gas-phase reaction AlH2(NEtMe) → AlH2 + NEtMe
functional: PBE0-D3(BJ)
d(Al-N) to the leaving ligand in the reactant: 1.771 angstrom
sum of Wiberg-Mayer bond orders to the leaving ligand: 0.99
reciprocal of the compliance constant of the bond that breaks: 388 N/m
sum of Bader atomic charges over the leaving ligand in the reactant: -0.78 e
vertical electronic dissociation energy (unrelaxed fragments): 401 kJ mol⁻¹